Formula & Symmetry & System & Method & Remark & Result \\
\hline
InF$_{3}$(01-12) facet & - & reaction In(en)* + 3 F* → In vacancy + InF3(en)(g) (en = ethylenediamine) at a top In atom (originally bonded to 6 F), 1.17 nm² cell & ωB97M-V//r2SCAN+rVV10 & not checked against measurements & desorption energy of the etch product 5.08 eV \\
amorphous SiO$_{2}$ surface with 4.1 fluorine atoms per square nanometer & - & etch step (*O)2SiF2 + ClF3(g) → (*O)SiF3 + *OClF2 (ClF3 breaking the Si-O back bond; once the site has reacted with 1 HF), at the Si that starts bonded to F at 1.56, F at 1.57, O at 1.60 and O at 1.60 Å, whose 1.60 Å bond breaks, 1.45 nm² cell & HSE06-D3(BJ)//r2SCAN+rVV10 with a ωB97M-V cluster correction & r2SCAN+rVV10 missed its lab check on barriers; a lower path may exist; one patch of a glass that a learned potential made; one site of one small amorphous model; the surface is metastable, as it has a lower form & activation barrier (from the adsorbed state) 0.81 eV; transition-state energy (relative to the separated reactants) 0.51 eV; reverse barrier 0.78 eV; overall barrier (largest rise from any state to a later one) 0.81 eV \\
elementary step H$_{2}$* → 2H* on Rh(211) in the presence of 2.2 acac* per nm² & - & 1.78 nm² cell, acac: acetylacetonate & RPBE//rev-vdW-DF2 & - & reverse activation barrier from the separately adsorbed products 0.47 eV; energy of the transition state relative to the gas-phase reactant -0.03 eV \\
aqueous conversion of [Pt(C6H5N3)(OH)4(H2O)] (octahedral, singlet, ligand bound by 1 ring N, protonated at ring N) to [Pt(C6H4N3)(OH)3(H2O)2] (octahedral, singlet, ligand bound by 1 ring N) & - & balanced by liquid water; ligand, in any protonation state: benzotriazole & ωB97M-V/SMD//B3LYP-D4 with no outer waters & not checked against measurements & standard Gibbs energy change at 25 °C 4.7 kJ/mol \\
cubic Y$_{2}$O$_{3}$ & Ia-3 & interstitial H atom next to Y-site Hf (H$_{i}$–Hf$_{Y}$), charge -1, C1 symmetry, atom: the defect's H, with 4 Y and 6 O as neighbours & r2SCAN meta-GGA & - & single-atom (Einstein) wavenumber (stiffest axis, with all other atoms held) 1164 cm-1; single-atom (Einstein) wavenumber (middle axis, with all other atoms held) 1099 cm-1; single-atom (Einstein) wavenumber (softest axis, with all other atoms held) 915 cm-1 \\
amorphous Ga-Zn-O with Ga:Zn = 1:2 & - & O atom (neighbours Ga at 1.92 Å (which has 4 O), Zn at 1.99 Å (4 O), Zn at 2.00 Å (4 O), Zn at 2.01 Å (4 O)), defect-free, quenched sample 7 & HSE06 ΔSCF on r2SCAN geometries & not checked against measurements; a learned potential made the glass & core-level O 1s binding-energy shift (relative to its element's mean in the defect-free film) 0.18 eV \\
GaN(0001) with 75% of the surface Ga atoms terminated by NH$_{2}$ and 25% by NH$_{3}$ & - & etch step *Ga + *NH2 + HF(g) + HF(g) → *Ga-F + HF(g) + NH3(g) (HF turning NH2 into NH3, with a second HF as the proton's relay), 1.05 nm² cell & transition-state theory on r2SCAN+rVV10 & not checked against measurements; a barrierless path may exist; a higher saddle may lie on the way; the polar slab has an unscreened field; the saddle covers only a later part of the step & log10 of the rate constant of crossing the barrier in s⁻¹ (from the start of the path, 25 °C) -11.1; log10 of the rate constant of crossing the barrier in s⁻¹ (from the start of the path, 250 °C) -1.0; log10 of the rate constant of crossing the barrier in s⁻¹ (from the start of the path, 600 °C) 4.3 \\
the gas-phase protolysis MoBr4 + (CH3)3CNH2 → Mo((CH3)3CNH)Br3 + HBr & - & - & ωB97X-D3(BJ) & - & activation entropy at 298 K and 1 bar (from separated reactants, triplet path) -165.5 J/(mol K); zero-point contribution to the activation enthalpy (from separated reactants, triplet path) -12.7 kJ/mol \\
Ni3Al & Pm-3m & N trapped at a vacancy of Ni, N next to 5 Ni, including the vacancy's formation, N taken from NH3 with release of H2, removed Ni referred to the pure element & PBEsol on rescaled r2SCAN geometries & not checked against measurements; run without spin, though r2SCAN would give the crystal moments & solution energy (without zero-point energy) 1.94 eV; solution energy (with zero-point energy from r2SCAN) 1.54 eV \\
bare, unpassivated (10-10) AlN & - & W atom (bonded to 6 C) of intact adsorbed W(CO)6, coverage 1.08 per nm² & r2SCAN on r2SCAN+rVV10 geometries & at best metastable, as a reacted form is lower; a bond of the surface opens & Bader charge of W (ground state) 1.60 e; Bader charge of W (with the core hole, counting its charge) 1.30 e; adsorbate's gain of Bader electrons with the core hole (which overstates the charge transfer) 0.29 \\
one Se atom on free-standing graphene with a six-carbon vacancy (one hexagon) functionalized with 6 H atoms, one per rim carbon & - & - & RPBE-D3(0) on r2SCAN+rVV10 geometries & r2SCAN+rVV10 missed the one such barrier measured; partly strain, at r2SCAN+rVV10's lattice constant & energy relative to the free atom (at the transition state for passing through) 0.07 eV \\
C diffusion along the Σ13 symmetric tilt grain boundary of bcc Mo with boundary plane (510) and tilt axis [001] & - & - & r2SCAN meta-GGA & this method missed its lab check & migration barrier of the interstitial C (along [001]) 1.56 eV; migration barrier of the interstitial C (along [1-50]) 3.11 eV \\